We ran LAK with a full core hole on r2SCAN geometries on an O atom (of a hydroxyl; neighbours Ga at 1.92 Å (which has 4 O), In at 2.13 Å (6 O); H at 0.976 Å; 0.98 Å from the defect) at interstitial H (charge +1; as a hydroxyl; nearest metals Ga at 2.5 Å, In at 2.6 Å, Ga at 2.7 Å, Ga at 2.8 Å and In at 3.2 Å) in amorphous oxide of In and Ga in the atomic ratio 1:2 (remark: such values missed their lab check; a learned potential made the glass) and found that its O K-edge onset energy relative to that of the same atom in the defect-free cell is 2.46 eV and its O K-edge XAS centroid shift vs. the same atom in the defect-free structure is 1.06 eV.
We ran r2SCAN with a full core hole on an O atom (of a hydroxyl; neighbours In at 2.14 Å (which has 5 O), In at 2.37 Å (6 O), In at 2.43 Å (5 O); H at 0.986 Å; 0.99 Å from the defect) at interstitial H (charge +1; as a hydroxyl; nearest metals In at 2.5 Å, In at 2.6 Å, In at 2.8 Å, In at 2.9 Å and Ga at 3.1 Å) in amorphous In-Ga-Zn oxide (In:Ga:Zn = 2:3:1) (remark: such values missed their lab check; a learned potential made the glass) and found that its O K-edge onset energy relative to that of the same atom in the defect-free cell is 2.03 eV and its O K-edge XAS centroid shift vs. the same atom in the defect-free structure is 1.05 eV.
We ran r2SCAN with a full core hole on the O atom (of those within 4 Å) whose 1s level changes most at an O vacancy (charge +2) in amorphous oxide of Ga and Zn in the atomic ratio 1:1 (remark: such values missed their lab check; a learned potential made the glass; most sites include a lasting rearrangement of the glass) and found that its E$_{onset}$(defect) − E$_{onset}$(defect-free) for the O K edge of the same atom, averaged over 36 sites is 0.01 eV, its O K-edge absorption onset shift relative to the same atom without the defect, minimum over 36 sites is -0.98 eV, its defect-induced shift of the O K-edge XAS onset for the same atom (highest of 36 sites) is 1.18 eV, its O K-edge onset shift std. dev. (1σ, 36 sites) is 0.51 eV, its O K-edge XANES onset energy shift with respect to the same atom in the defect-free host, averaged over the 12 sites where the absorber is bonded to 2 Ga and 1 Zn is -0.03 eV and its O K-edge XANES onset energy shift with respect to the same atom in the defect-free host, averaged over the 3 sites where the absorber is bonded to 2 Ga and 2 Zn is 0.32 eV.